First-principles data

NbS2–single-layer MoSe2 interface
functional: r2SCAN+rVV10 with HSE06 band edges
remark: this method failed a lab check: a barrier's change between two contacts, against spectra
electron injection barrier: 1.754 eV
hole injection barrier: 0.051 eV

Cmcm TiSi2 (010) contact on P4/nmm TmOI (001)
functional: r2SCAN+rVV10 with HSE06 band edges
remark: this method failed a lab check: a barrier's change between two metals on one substrate; 4f levels left out
electron injection barrier: 0.52 eV
hole injection barrier: 3.49 eV

Pm-3m YB6 (110) contact on R-3m CaGa2As2 (11-20)
functional: r2SCAN+rVV10 with HSE06 band edges
remark: this method failed a lab check: a barrier's change between two metals on one substrate
electron injection barrier: 0.87 eV
hole injection barrier: -0.47 eV

film of Ni2Si on β-Ga2O3 (100)
functional: r2SCAN with HSE06 band edges
remark: this method failed its lab check
electron injection barrier: 0.32 eV
hole injection barrier: 3.87 eV

Fd-3m LaMg2(100) on Pmc21 AlGaN2(010) [wurtzite (10-10)]
functional: r2SCAN+rVV10 with HSE06 band edges
remark: this method failed a lab check: a barrier's change between two metals on one substrate
electron injection barrier: 2.23 eV
hole injection barrier: 2.16 eV

film of Gd3Si5 on Ge (110)
functional: r2SCAN with HSE06 band edges
remark: 4f levels left out
electron injection barrier: 0.59 eV
hole injection barrier: 0.06 eV

a-Ba0.6Al0.4O1.2 on an InGaAs2 substrate
functional: r2SCAN with hybrid band edges
remark: a learned potential made the glass; this method failed its lab check
band offset CBM(Ba0.6Al0.4O1.2) − CBM(InGaAs2): 2.666 eV
band offset VBM(InGaAs2) − VBM(Ba0.6Al0.4O1.2): 2.172 eV

AuCu3 on α-Ga2O3(11-20)
functional: r2SCAN with HSE06 band edges
remark: this method failed its lab check
electron injection barrier: 1.48 eV
hole injection barrier: 3.15 eV